First-principles data

DD-PBE0 on HSE06 geometries gives beryllium at an interstitial site (Be_i) in diamond cubic silicon (charge state +1, total spin 1/2, approximate point group D3d (-3m)) a net spin on all the Be atoms of 0.32 electrons and a net spin on all the Si atoms of 0.68 electrons.

DD-PBE0 on HSE06 geometries predicts that beryllium at a substitutional site (Be_C) in cubic diamond (carbon) (spin-1/2 defect with charge -1 in a roughly C_3v configuration) has a net spin on all the Be atoms of 0.11 electrons and a net spin on all the C atoms of 0.89 electrons.

PBEsol on HSE06 geometries gives a beryllium substitutional on silicon (Be_Si) in 4H-silicon carbide (P6_3mc) (4H, q = 0, S = 1, Si(h) site, approx. Cs symmetry) a net spin on all the Be atoms of 0.09 electrons, a net spin on all the C atoms of 1.75 electrons and a net spin on all the Si atoms of 0.16 electrons.

HSE06 gives a beryllium substitutional on gallium next to hydrogen at an interstitial site (Be_Ga–H_i) in beta-gallium oxide (q = +1, S = 1/2, 4-fold coordinated Ga site with a mean O–Ga distance of 1.84 Å, approximate C1 symmetry) a net spin on all the Be atoms of -0.01 electrons, a net spin on all the Ga atoms of -0.02 electrons, a net spin on all the H atoms of 0.00 electrons and a net spin on all the O atoms of 1.03 electrons.